DFT results

| Crystal | Symmetry | Case | Theory | Remark | Isotropic ²⁹Si hyperfine coupling a [MHz] | Axial ²⁹Si hyperfine coupling b (A∥ = a + 2b) [MHz] |
|---|---|---|---|---|---|---|
| 4H-SiC | P6_3mc | C monovacancy complexed with P incorporated on the Si sublattice, 4H polytype, charge +2, spin 1/2, on the quasi-cubic site of C and the quasi-cubic site of Si, about C3v symmetry, nucleus: Si with 4 C at 1.87 to 1.93 Å, 3.05 Å from the atom with the most spin, mean of 3 alike | r2SCAN on HSE06 geometries | the isotropic part lacks core polarization | -25.6 | -3.78 |
| diamond cubic Si | - | native Si interstitial complexed with substitutional Sb, charge 0, spin 1/2, about Cs symmetry, nucleus: Si with 3 Si at 2.30 to 2.34 Å and 1 Sb at 2.45 Å, part of the defect, 2.45 Å from the atom with the most spin | PBEsol on HSE06 geometries | the isotropic part lacks core polarization | 4.23 | -0.95 |
| orthorhombic Si2N2O | Cmc2_1 | Cu incorporated on the Si sublattice, charge 0, spin 3/2, about C1 symmetry, nucleus: Si with 1 O at 1.62 Å and 3 N at 1.71 to 1.73 Å, 3.16 Å from the atom with the most spin | DD-PBE0 on HSE06 geometries | the isotropic part lacks core polarization | 7.26 | -0.34 |
| β-Si3N4 | - | interstitial H atom complexed with a N monovacancy, charge -1, spin 1/2, on the N site with 3 Si at a mean 1.74 Å, about C1 symmetry, nucleus: Si with 1 H at 1.71 Å and 3 N at 1.77 to 1.81 Å, 2.93 Å from the atom with the most spin | HSE06 | this charge is never the stable one; the isotropic part lacks core polarization | -439 | -21.1 |
| α-quartz SiO2 | - | Si monovacancy complexed with P incorporated on the Si sublattice, charge 0, spin 1/2, about C1 symmetry, nucleus: Si with 4 O at 1.60 to 1.69 Å, 2.44 Å from the atom with the most spin | DD-PBE0 on HSE06 geometries | the isotropic part lacks core polarization | 9.63 | 0.67 |